Task: estimate the GGA-PBEsol result for Zn2ScAl3O8 (space group R-3m).
Answer: volume 10.0 Å³ per atom

Task: estimate the rev-vdW-DF2 result for SnGe3Se4 (space group Pm) (+1.5% biaxial strain in the (001) plane).
Answer: mean electron mass 0.36 electron masses

Q: What does GGA-PBEsol give for NiMo2 (space group P-3m1)?
A: The density is 10.01 g/cm³, the mean distance to the nearest neighbour is 2.633 Å, the lattice constant a is 2.667 Å, the lattice constant c is 6.749 Å and the mean distance from the Mo site to its 3 nearest neighbours is 2.633 Å.

Task: estimate the GGA-PBEsol result for MoHfCN (space group R3m).
Answer: density of states within about 0.2 eV of the Fermi level 0.368 states/eV per atom and mean Fermi velocity 5.392 10⁵ m/s

Q: What does GLLB-SC give for Sc2InGaSe6 (space group R3) (-2% biaxial strain in the (0001) plane)?
A: The hole mass (harmonic mean over directions) is 0.677 m_e.

Q: What does GGA-PBEsol give for CoCu (space group P-6m2)?
A: The density of states within about 0.2 eV of the Fermi level is 1.038 states/eV per atom, the mean Fermi velocity is 3.083 10⁵ m/s, the spin polarisation near the Fermi level is -66.67 % and the largest spin moment on one atom is 1.651 μB.

Task: estimate the GGA-PBEsol result for Sn5C4Ge (space group R3m) (at 15 GPa).
Answer: lattice constant a 3.484 Å, lattice constant c 45.70 Å, density 7.408 g/cm³, mean distance to the nearest neighbour 2.157 Å, shortest distance from Ge to its first shell of neighbours 2.502 Å and longest distance from Ge to its first shell of neighbours 2.517 Å

Q: What does vdW-DF2 give for YScN2 (space group P4/mmm)?
A: The volume is 14.0 Å³ per atom.

Q: What does GGA-PBE give for TaSbSe5 (space group Pm)?
A: The volume is 38.7 Å³ per atom.

Q: What does GGA-PBEsol give for Pt2Ni2GeSi3 (space group Pm) (+1.5% uniaxial strain along [010])?
A: The density of states within about 0.2 eV of the Fermi level is 0.238 states/eV per atom, the energy relative to the unstrained cell is 1.317 meV/atom and the uniaxial stress, positive in tension is 2.072 GPa.

Q: What does PBE+D3(BJ) give for ordered W0.5Mo0.5Se2 (space group P-6m2)?
A: The lowest optical phonon at the zone centre (negative if imaginary) is 28.48 cm⁻¹.

Q: What does GGA-PBEsol give for LiPtF6 (space group R-3) (+1.5% biaxial strain in the (0001) plane, other dimensions held)?
A: The mean distance to the nearest neighbour is 1.919 Å, the shortest distance from Pt to its first shell of neighbours is 1.905 Å and the longest distance from Pt to its first shell of neighbours is 1.905 Å.